DFT results

(11-20)-oriented SSeSn2 surface (R-3m), slab thickness = 8.3 Å
functional: optB88-vdW
VBM depth below vacuum: 4.65 eV